{"compound": "Au8Ag2InGa", "space_group": "C2/m", "method": "DFT-HSE06", "density of states within about 0.4 eV of the Fermi level [states/eV per atom]": 0.244, "energy of mixing from Au4AgGa and Au4AgIn in the Cmmm structure [meV/atom]": 2.010}
{"compound": "MgLaSn2", "space_group": "I-42m", "method": "DFT-HSE06", "density of states within about 0.4 eV of the Fermi level [states/eV per atom]": 0.225}
{"compound": "phi-AgIn2", "space_group": "I4/mcm", "system": "Ag-site W (W_Ag), 1 of 8 replaced", "method": "MVS", "density of states within about 0.4 eV of the Fermi level [states/eV per atom]": 0.474}
{"compound": "RuAgO4 (ruthenium silver oxide)", "space_group": "C2/c", "system": "neutral O-site vacancy (V_O) (site 2 of 2), 24-atom simulation cell", "method": "TM", "density of states within about 0.4 eV of the Fermi level [states/eV per atom]": 0.540}
{"compound": "intermetallic NbRuCo4", "space_group": "F-43m", "method": "DFT-r2SCAN", "density of states within about 0.4 eV of the Fermi level [states/eV per atom]": 0.876, "spin polarisation near the Fermi level [%]": -48.13, "largest spin moment on one atom [μB]": 1.909}
{"compound": "Ge3C2", "space_group": "I-4m2", "system": "In substituting for Ge (site 1 of 4), 16.7% In", "method": "DFT-r2SCAN", "density of states within about 0.4 eV of the Fermi level [states/eV per atom]": 0.156}
{"compound": "Sc2ZrAl6", "space_group": "P6/mmm", "system": "Ta substituting for Zr, 1 in 6", "method": "r²SCAN+SOC", "density of states within about 0.4 eV of the Fermi level [states/eV per atom]": 0.360}
{"compound": "Ti2WMoTe8 (titanium tungsten molybdenum telluride)", "space_group": "P-6m2", "method": "r²SCAN+rVV10", "density of states within about 0.4 eV of the Fermi level [states/eV per atom]": 0.315}
{"compound": "intermetallic ZrAuGa2", "space_group": "P4/mmm", "system": "Ga-site Li (Li_Ga), 1 of 16 replaced", "method": "DFT-r2SCAN", "density of states within about 0.4 eV of the Fermi level [states/eV per atom]": 0.389}
{"compound": "Ba2Pt6BGe", "space_group": "R-3m", "system": "B-site Cl (Cl_B), 1 of 4 replaced", "method": "HSEsol", "density of states within about 0.4 eV of the Fermi level [states/eV per atom]": 0.281}
{"compound": "Zn2CuAl2Te6 (zinc copper aluminum telluride)", "space_group": "P1", "method": "GAM", "density of states within about 0.4 eV of the Fermi level [states/eV per atom]": 0.374}
{"compound": "intermetallic TaNb3Ru12", "space_group": "Im-3m", "method": "WC", "density of states within about 0.4 eV of the Fermi level [states/eV per atom]": 1.118}
{"compound": "La2Ni4GeSb3", "space_group": "P-4m2", "system": "Sb-site Si (Si_Sb) (4-fold site), 1 of 12 replaced", "method": "DFT-r2SCAN", "density of states within about 0.4 eV of the Fermi level [states/eV per atom]": 0.513}
{"compound": "Sc4Ru7Ge6 (scandium ruthenium germanide)", "space_group": "Im-3m", "system": "Ge-site Bi (Bi_Ge), 1 of 12 replaced", "method": "DFT-HSE06", "density of states within about 0.4 eV of the Fermi level [states/eV per atom]": 0.518}
{"compound": "CaTi2Ga4", "space_group": "I4/mmm", "method": "DFT (LDA)", "density of states within about 0.4 eV of the Fermi level [states/eV per atom]": 0.781}
{"compound": "Zr2Ta2MoC5 (zirconium tantalum molybdenum carbide)", "space_group": "Imm2", "system": "C-site B (B_C) (site 2 of 5), 1 of 15 replaced", "method": "DFT-HSE06", "density of states within about 0.4 eV of the Fermi level [states/eV per atom]": 0.226}
{"compound": "Cu4AgPd2In3Sn2", "space_group": "Cm", "method": "BEEF-vdW", "density of states within about 0.4 eV of the Fermi level [states/eV per atom]": 0.373}
{"compound": "YAg2Si2 (yttrium silver silicide)", "space_group": "I4/mmm", "method": "DFT-PBEsol", "density of states within about 0.4 eV of the Fermi level [states/eV per atom]": 0.235}
{"compound": "intermetallic TaV3Pt4", "space_group": "Fmm2", "method": "DFT-r2SCAN", "density of states within about 0.4 eV of the Fermi level [states/eV per atom]": 0.891, "energy of mixing from VPt and TaPt in the Pmma structure [meV/atom]": 0.454}
{"compound": "intermetallic VPd6Cu5", "space_group": "C2/m", "system": "Cu-site Ag (Ag_Cu) (site 3 of 3), 1 of 15 replaced", "method": "DFT-PBEsol", "density of states within about 0.4 eV of the Fermi level [states/eV per atom]": 0.642}
{"compound": "YCo2AlC (yttrium cobalt aluminum carbide)", "space_group": "Cmcm", "system": "Co-site Cu (Cu_Co), 1 of 12 replaced", "method": "BEEF-vdW", "density of states within about 0.4 eV of the Fermi level [states/eV per atom]": 0.573}
{"compound": "HfZr4CN4", "space_group": "I4mm", "system": "Pb substituting for Zr (site 3 of 4), 1 in 20", "method": "OFR2", "density of states within about 0.4 eV of the Fermi level [states/eV per atom]": 0.280}
{"compound": "RhPt3Al4", "space_group": "R3", "system": "Zn substituting for Pt, 1 in 12", "method": "rev-vdW-DF2", "density of states within about 0.4 eV of the Fermi level [states/eV per atom]": 0.356}
{"compound": "intermetallic LaPd", "space_group": "Pnma", "system": "La-site Zr (Zr_La), dopant: Zr, 12.5%", "method": "DFT-HSE06", "density of states within about 0.4 eV of the Fermi level [states/eV per atom]": 0.602}
{"compound": "TbIr3B2 (terbium iridium boride)", "space_group": "P6/mmm", "method": "DFT-PBEsol", "density of states within about 0.4 eV of the Fermi level [states/eV per atom]": 1.251, "spin polarisation near the Fermi level [%]": -73.12, "largest spin moment on one atom [μB]": 5.901}
{"compound": "Ta4ScV7", "space_group": "P2/m", "system": "far pair", "method": "DFT-r2SCAN", "remark": "doubtful: the average over energy may be far from the value at the Fermi level itself, and can even change the other way", "density of states within about 0.4 eV of the Fermi level [states/eV per atom]": 1.341}
{"compound": "B2 NiAl", "space_group": "Pm-3m", "system": "Hf substituting for Al, 6.25% Hf", "method": "DFT-r2SCAN", "density of states within about 0.4 eV of the Fermi level [states/eV per atom]": 0.426}
{"compound": "Zr5TiN6 (zirconium titanium nitride)", "space_group": "P-3m1", "system": "Ti-site Hf (Hf_Ti), 1 of 4 replaced", "method": "HISS", "density of states within about 0.4 eV of the Fermi level [states/eV per atom]": 0.269}
{"compound": "Au5Sn", "space_group": "R32", "system": "Ca substituting for Sn, 1 in 4", "method": "SG4", "density of states within about 0.4 eV of the Fermi level [states/eV per atom]": 0.290}
{"compound": "Pd3NiSe4 (palladium nickel selenide)", "space_group": "P4_2/m", "method": "rVV10", "remark": "doubtful: the average over energy may be far from the value at the Fermi level itself, and can even change the other way", "density of states within about 0.4 eV of the Fermi level [states/eV per atom]": 0.605}
{"compound": "Mg2Y2Cu", "space_group": "C2/c", "system": "neutral Mg vacancy, 30-atom cell", "method": "DFT-HSE06", "density of states within about 0.4 eV of the Fermi level [states/eV per atom]": 0.665}
{"compound": "Ca2RhPt3Si4 (calcium rhodium platinum silicide)", "space_group": "C222", "system": "Si-site As (As_Si) (site 3 of 3), 1 of 12 replaced", "method": "DFT-r2SCAN", "density of states within about 0.4 eV of the Fermi level [states/eV per atom]": 0.373}